| compound | symmetry | method | formation energy [eV/atom] |
|---|---|---|---|
| C4 Mo1 Ti3 | R3̄m | DFT-r2SCAN | -0.8 |
| Ba3 Cu2 O5 | P4/mmm | DFT-r2SCAN | -1.9 |
| Co1 Hf1 V2 | P3m1 | DFT-r2SCAN | -0.1 |
| La3 Sb1 Se4 Sr1 | P4/nmm | DFT-r2SCAN | -2.1 |
| Ba4 H6 La1 O9 Ti5 | R3m | DFT-r2SCAN | -2.3 |
| B1 C1 Ga2 Sc6 | Fm3̄m | DFT-PBEsol | -0.5 |
| B2 P2 Si1 | I4₁md | DFT-r2SCAN | -0.3 |
| InGaV2O6 | R3 | r2SCAN+U | -2.2 |